Simulation summary

Conduction-band electrons in trigonal ErK3O8V2 was studied in HSE, where its Seebeck coefficient S at T = 900 K and doping concentration 1e+18 cm⁻³ equals -764 μV/K, its Seebeck coefficient S at T = 900 K and doping concentration 1e+19 cm⁻³ equals -566 μV/K, its Seebeck coefficient S at T = 900 K and doping concentration 1e+20 cm⁻³ equals -368 μV/K and its Seebeck coefficient S at T = 900 K and doping concentration 1e+21 cm⁻³ equals -180 μV/K.

Within r2SCAN+SOC, DyAuGe (P63mc) (remark: The undoped crystal's own electrons and holes change the coefficient by 10 μV/K or more up to 10²⁰ per cm³ at 300 K, up to 10²⁰ at 600 K and up to 10²⁰ at 900 K, and the second set's often at heavier doping and lower temperature too. Those values, of which some even have their sign reversed, hang on the overlap, and on giving electrons and holes the same relaxation time. r2SCAN can close a real gap. In the DFT code and without spin-orbit coupling, HSE06 gives these bands no gap) is found to have an undoped Seebeck coefficient at 300 K in the density-of-states scattering model of 99 μV/K, an undoped Seebeck coefficient at 600 K in the density-of-states scattering model of 57 μV/K and an undoped Seebeck coefficient at 900 K in the density-of-states scattering model of 42 μV/K.

RhBi2 (P21/c) was studied in r2SCAN+SOC (remark: The undoped crystal's own electrons and holes change the coefficient by 10 μV/K or more up to 10²⁰ per cm³ at 300 K, up to 10²¹ at 600 K and up to 10²¹ at 900 K, and the second set's often at heavier doping and lower temperature too. Those values, of which some even have their sign reversed, hang on the overlap, and on giving electrons and holes the same relaxation time. HSE06 gives these bands no gap), where its σ/τ (undoped, 300 K) equals 18 ×10¹⁸ per Ω m s, its σ/τ (undoped, 600 K) equals 28 ×10¹⁸ per Ω m s and its σ/τ (undoped, 900 K) equals 40 ×10¹⁸ per Ω m s.

Within r²SCAN, Ga10O20PtSr3 (C2/m) is found to have a conduction-band Fröhlich electron–phonon coupling constant of 2.40, a polaron binding energy E_pol (electron) of 107 meV, an electron polaron effective mass of 0.58 mₑ, a Fröhlich α (holes) of 9.93 and an average LO phonon energy of 43 meV.